Simulation summary

HSE06 run on ErPdAs2 in P4/nmm (remark: not the ground state) finished: calculated energy band gap = 0.00 eV
PBEsol run on NaInSe2 in I-42d finished: calculated energy band gap = 1.39 eV
HSEsol run on WSe2 in P-6m2, at a pressure of 2 GPa finished: calculated energy band gap = 1.40 eV [experimental value: WSe2 (phase not stated): band gap 1.2 eV (indirect, bulk, p-type)]
HISS run on TiCoNiAl in P42/mmc finished: calculated energy band gap = 0.00 eV
RS-DDH run on Ca2HfTiO6 in I4/m finished: calculated energy band gap = 4.86 eV
PBEsol run on Fe5Ni6Al in Immm, +1.5% uniaxial strain parallel to [001] finished: calculated energy band gap = 0.00 eV
r2SCAN0 run on FrLiHgS2 in I-4m2 finished: calculated energy band gap = 2.93 eV
PBEsol run on Ti6RuTeSe in P-62c finished: calculated energy band gap = 0.00 eV
BEEF-vdW run on LaZnSi2 in P21/m, under uniaxial strain of +1.5% in the [100] direction, other dimensions fixed finished: calculated energy band gap = 0.00 eV
LDA (VWN) run on CaZr4N5 in I4/m finished: calculated energy band gap = 0.00 eV
HSE06+D3(BJ) run on PoBiBr in P3m1 finished: calculated energy band gap = 1.03 eV
r2SCAN+rVV10+SOC run on Y5ScNi2Zn4 in C2/m finished: calculated energy band gap = 0.00 eV
r²SCAN run on Fe13Ge3 in Pm-3m, +3% uniaxial strain along [111] finished: calculated energy band gap = 0.00 eV
HSE06 run on Mg4Zn2Se5Te in P3m1 finished: calculated energy band gap = 1.88 eV
r²SCAN run on orthorhombic La2CuO4, under uniaxial strain of +3% in the [010] direction, other dimensions fixed finished: calculated energy band gap = 0.00 eV
OFR2 run on Fe3Co2Pt6Ni in Amm2 finished: calculated energy band gap = 0.00 eV
PBEsol+SOC run on W2NbS2Se2Te2 in P3m1 finished: calculated energy band gap = 0.00 eV
HSE06 run on Ba2CaSb2 in P-3m1, lattice fixed to that of Ba2SrSb2 finished: calculated energy band gap = 0.81 eV
PBEsol run on Zr3NbAl2C2 in P3m1, -1% biaxial strain parallel to (0001) finished: calculated energy band gap = 0.00 eV
PBEsol run on Mg2ZrTiO6 in R3, +1% biaxial strain parallel to (11-20) finished: calculated energy band gap = 3.62 eV
HSEsol run on Ag2CdZn3Ga2S8 in P1, +1.5% uniaxial strain parallel to [010] finished: calculated energy band gap = 2.54 eV
vdW-DF run on Au5AgSb in P4/mmm, -4.5% biaxial strain parallel to (100) finished: calculated energy band gap = 0.00 eV
HSE06 run on CaV2O6 in C2/m, -1% uniaxial strain along [010] finished: calculated energy band gap = 4.55 eV
r2SCAN0 run on C4Te6 in P21/c finished: calculated energy band gap = 1.60 eV